Computed values

Compound, System, Functional, Remark, Result
H-passivated Si(110), "reaction SiH4(g) + H* → SiH3* + H2(g) (exchange with a surface group; the molecule's Si atom gives one of its own H atoms to the leaving group, and takes the surface's) at a surface Si atom, 1.25 nm² cell", rev-vdW-DF2//r2SCAN+rVV10, not checked against measurements, "binding energy before reaction (negative if bound) -0.15 eV; ΔE_rxn from the separated reactants to the separated products -0.11 eV; ΔE_rxn from the separated reactants to the adsorbed products, prior to desorption -0.13 eV; energy cost of desorbing the gaseous product from the surface 0.02 eV"
(0001)-oriented wurtzite AlN between short-circuited aluminum-terminated NiAl(001) electrodes, "8 cation planes thick, CsCl-type NiAl strained to fit the film, abrupt single-domain model", RPBE on r2SCAN+rVV10 geometries, the same calculation in r2SCAN+rVV10 missed its lab check; the electrode is strained by up to 6.0%; includes any change in the interface's bonding, change in electron Schottky barrier height on polarization reversal (P away from minus toward the electrode) -0.88 eV
an isolated pair of neutral Si and Co atoms, "lowest electronic state found, spin-unrestricted", scalar-relativistic ωB97M-V, unlike r2SCAN's, N_α − N_β at R = 0.45 Å 1; N_α − N_β at R = 0.6 Å 1
isolated neutral Br–Y diatomic system, "lowest electronic state found, head-on collision, by centre-of-mass energy", scalar-relativistic CCSD(T), not checked against measurements, distance of closest approach r_0 at E = 1 eV 1.904 Å; distance of closest approach r_0 at E = 3 eV 1.838 Å; distance of closest approach r_0 at E = 10 eV 1.683 Å; distance of closest approach r_0 at E = 30 eV 1.459 Å; distance of closest approach r_0 at E = 300 eV 0.877 Å; distance of closest approach r_0 at E = 1000 eV 0.626 Å
"pyridine adsorbed on bare NiSi(010), in the setting Pnma, whose b is the shortest axis", "coverage 0.89 per nm², intact", rev-vdW-DF2, "not checked against measurements; may include a relaxation of the slab itself; the thin slab distorts; the surface is metastable, as it has a lower form", E_ads (negative for stable adsorption) -1.89 eV
adsorbate-free AlN(10-10), "reaction Mg (adatom) + Al (top layer) → Mg (top layer) + Al (adatom) (incorporation of an adatom), 1.23 nm² cell", RPBE//r2SCAN+rVV10, not checked against measurements, E_inc (negative = favorable) 0.20 eV
the reaction CH3C(CH)CH3* → CH3C(C)CH3* + H* on Ru(0001), -, r2SCAN+rVV10//rev-vdW-DF2, not checked against measurements, reaction energy with each species adsorbed separately -0.55 eV
the reaction COH* → OH* + C* on Mo/N-terminated β-Mo2N(001), -, RPBE//rev-vdW-DF2, not checked against measurements, reaction energy with each species adsorbed separately -1.30 eV